DFT results

We ran DFT (r2SCAN) on AgAsS2 (space group Cc) and found that its hole mass (along b) is 0.49 m_e, its hole mass (at 16° from a) is 1.1 m_e and its hole mass (at 16° from the normal to the ab plane) is 2.4 m_e.
We ran DFT (r2SCAN) on Na3Ca2RuO6 (space group C2/m) and found that its hole mass (at 10° from a) is 3.0 m_e, its hole mass (at 10° from the normal to the ab plane) is 8.8 m_e and its hole mass (along b) is 26 m_e.